formula & symmetry & case & functional & remark & calculated band-gap energy [eV] \\
\hline
pyrophanite (MnTiO$_3$) & - & - & PBEsol & not the ground state; doubtful & 0.8 \\
CuAuSn & I4/mmm & (001) surface, 19.4 Å film & PBEsol & - & 0.0 \\